Compound	Space group	System	Method	Wave-like tunneling fraction of the lattice thermal conductivity at 300 K from the Boltzmann transport equation in r2SCAN with the mass of one element altered [%]	Four-phonon contribution to the total scattering rate of heat-carrying phonons at 300 K with one element's mass modified (BTE, r2SCAN) [%]	κ-weighted median phonon MFP at 300 K with mass substitution on one element (Boltzmann transport, r2SCAN meta-GGA) [nm]	a-axis lattice thermal conductivity κ_lat at 300 K with mass substitution on one element (r2SCAN, phonon BTE) [W m⁻¹ K⁻¹]	b-axis lattice thermal conductivity at 300 K (BTE, r2SCAN) with the atomic mass of one element changed [W m⁻¹ K⁻¹]	Lattice thermal conductivity along the c axis at 300 K (BTE, r2SCAN, one element's mass modified) [W m⁻¹ K⁻¹]
ordered BeTe0.75Se0.25	P-4m2	temperature: 300, grain: 20, mass of: Be, mass: 24.3	Boltzmann equation in r²SCAN+rVV10, with Be's mass set to 24.3	0.25	9.6	132.2	40.65	40.65	29.05